## Hf4Ag3Au (space group P4mm, No. 99)
DFT (r2SCAN) results
elastic shear modulus: 57.3 GPa
Young's modulus: 150 GPa
Poisson's ratio: 0.31
theoretical density: 13.3 g/cm³
K: 134 GPa
universal anisotropy: 1.1

## NiRhAl2 (space group P4/mmm, No. 123)
DFT (r2SCAN) results
elastic shear modulus: 90.2 GPa
Young's modulus: 234 GPa
Poisson's ratio: 0.30
theoretical density: 7.15 g/cm³
K: 194 GPa
universal anisotropy: 1.0

## Na5Tb4Si4O16F (space group I-4, No. 82)
DFT (r2SCAN) results
elastic shear modulus: 54.1 GPa
Young's modulus: 141 GPa
Poisson's ratio: 0.30
theoretical density: 5.20 g/cm³
K: 117 GPa
universal anisotropy: 0.11

## Sr2Pt6BAs (space group I4mm)
DFT (r2SCAN) results
elastic shear modulus: 48.8 GPa
Young's modulus: 130 GPa
Poisson's ratio: 0.34
theoretical density: 13.1 g/cm³
K: 132 GPa
universal anisotropy: 0.06

## SrAg2SnS4 (space group I222, No. 23)
DFT (r2SCAN) results
elastic shear modulus: 15.3 GPa
Young's modulus: 40.8 GPa
Poisson's ratio: 0.34
theoretical density: 4.75 g/cm³
K: 39.1 GPa
universal anisotropy: 0.62

## tetragonal CsAuCl3 perovskite (space group I4/mmm)
r2SCAN+rVV10 results
elastic shear modulus: 9.4 GPa
Young's modulus: 24.5 GPa
Poisson's ratio: 0.30
theoretical density: 4.98 g/cm³
K: 20.3 GPa
universal anisotropy: 0.93

## ZrP2S8 (space group P-4n2, No. 118)
r2SCAN+rVV10 results
elastic shear modulus: 6.8 GPa
Young's modulus: 18.2 GPa
Poisson's ratio: 0.33
theoretical density: 2.45 g/cm³
K: 15.7 GPa
universal anisotropy: 3.9

## CoAlSi (space group P21/m)
DFT (r2SCAN) results
elastic shear modulus: 87.6 GPa
Young's modulus: 221 GPa
Poisson's ratio: 0.26
theoretical density: 4.71 g/cm³
K: 151 GPa
universal anisotropy: 0.33

## C3H15Cl3MnNO3P (space group P2_1, No. 4)
r2SCAN+rVV10 results
elastic shear modulus: 11.1 GPa
Young's modulus: 28.2 GPa
Poisson's ratio: 0.27
theoretical density: 1.85 g/cm³
K: 20.7 GPa
universal anisotropy: 0.23

## C9H11NO6S (space group P-1, No. 2)
r2SCAN+rVV10 results
elastic shear modulus: 6.0 GPa
Young's modulus: 16.1 GPa
Poisson's ratio: 0.33
theoretical density: 1.73 g/cm³
K: 14.0 GPa
universal anisotropy: 5.7

## LaPd3B (space group P4mm, No. 99)
DFT (r2SCAN) results
elastic shear modulus: 42.8 GPa
Young's modulus: 117 GPa
Poisson's ratio: 0.36
theoretical density: 9.37 g/cm³
K: 142 GPa
universal anisotropy: 0.22

## MgNbAu2 (space group P4/mmm, No. 123)
DFT (r2SCAN) results
elastic shear modulus: 47.5 GPa
Young's modulus: 127 GPa
Poisson's ratio: 0.34
theoretical density: 12.2 g/cm³
K: 131 GPa
universal anisotropy: 1.7

## Mg2AgZn16 (space group R3m, No. 160)
DFT (r2SCAN) results
elastic shear modulus: 23.1 GPa
Young's modulus: 63.4 GPa
Poisson's ratio: 0.38
theoretical density: 6.84 g/cm³
K: 84.6 GPa
universal anisotropy: 0.81

## WGe2 (space group Pnma)
DFT (r2SCAN) results
elastic shear modulus: 130 GPa
Young's modulus: 316 GPa
Poisson's ratio: 0.22
theoretical density: 11.6 g/cm³
K: 184 GPa
universal anisotropy: 0.07
experiment: WGe2 (MoSi2 type, I4/mmm): density = 12.1 g/cm³ (X-ray density, Ge-rich limit of homogeneity range, X-ray powder diffraction)

## Ba2Sb (space group I4/mmm, No. 139)
r2SCAN+rVV10 results
elastic shear modulus: 16.7 GPa
Young's modulus: 41.4 GPa
Poisson's ratio: 0.24
theoretical density: 5.15 g/cm³
K: 25.8 GPa
universal anisotropy: 0.38
experiment: density = 5.23 g/cm³ (La2Sb type, X-ray diffraction)

## Ca3Pt3Al (space group Cmcm, No. 63)
DFT (r2SCAN) results
elastic shear modulus: 31.9 GPa
Young's modulus: 84.1 GPa
Poisson's ratio: 0.32
theoretical density: 7.93 g/cm³
K: 76.2 GPa
universal anisotropy: 0.22

## ScIr6Si4 (space group P-6m2, No. 187)
DFT (r2SCAN) results
elastic shear modulus: 108 GPa
Young's modulus: 286 GPa
Poisson's ratio: 0.32
theoretical density: 13.8 g/cm³
K: 265 GPa
universal anisotropy: 0.03

## Ba2Mg16Al (space group R3m, No. 160)
DFT (r2SCAN) results
elastic shear modulus: 25.3 GPa
Young's modulus: 60.6 GPa
Poisson's ratio: 0.20
theoretical density: 2.31 g/cm³
K: 33.4 GPa
universal anisotropy: 0.07

## CdAl4As4Se (space group R3m, No. 160)
DFT (r2SCAN) results
elastic shear modulus: 36.9 GPa
Young's modulus: 94.1 GPa
Poisson's ratio: 0.28
theoretical density: 4.17 g/cm³
K: 70.5 GPa
universal anisotropy: 0.62

## La3Ru2Sn3 (space group C2/m, No. 12)
DFT (r2SCAN) results
elastic shear modulus: 33.7 GPa
Young's modulus: 87.0 GPa
Poisson's ratio: 0.29
theoretical density: 7.76 g/cm³
K: 67.6 GPa
universal anisotropy: 1.3

## V6W5Mo (space group Immm, No. 71)
DFT (r2SCAN) results
elastic shear modulus: 61.7 GPa
Young's modulus: 171 GPa
Poisson's ratio: 0.39
theoretical density: 12.7 g/cm³
K: 254 GPa
universal anisotropy: 0.90

## Mg3Au3Al2 (space group P6_3/mcm, No. 193)
DFT (r2SCAN) results
elastic shear modulus: 40.9 GPa
Young's modulus: 107 GPa
Poisson's ratio: 0.31
theoretical density: 8.37 g/cm³
K: 93.1 GPa
universal anisotropy: 0.06

## BiTiRuO6 (space group P312)
DFT (r2SCAN) results
elastic shear modulus: 66.8 GPa
Young's modulus: 174 GPa
Poisson's ratio: 0.30
theoretical density: 6.63 g/cm³
K: 143 GPa
universal anisotropy: 0.61

## PdCu6Zn2 (space group C2/m, No. 12)
DFT (r2SCAN) results
elastic shear modulus: 48.4 GPa
Young's modulus: 131 GPa
Poisson's ratio: 0.36
theoretical density: 9.30 g/cm³
K: 154 GPa
universal anisotropy: 2.1